HSE06 on r2SCAN geometries gives an In atom (neighbours O at 2.00, 2.06, 2.17, 2.18 and 2.24 Å; nearest metal Zn at 3.09 Å; 4.73 Å from the defect) at an O vacancy holding two H (charge +1; as H2; the missing O was bonded to 2 In and 1 Ga; nearest metals In at 2.1 Å, Ga at 2.3 Å, In at 3.0 Å, Ga at 3.7 Å and Ga at 3.8 Å) in amorphous InGaZnO4 (remark: a learned potential made the glass; it may ionize in a larger cell; this form is never the stable one in HSE06) an integrated s spin density within the atom's PAW sphere of 0.006 electrons, a p-electron spin moment of the atom within its PAW sphere of 0.000 electrons and a l = 2 spin population in the atom's PAW augmentation sphere of 0.000 electrons.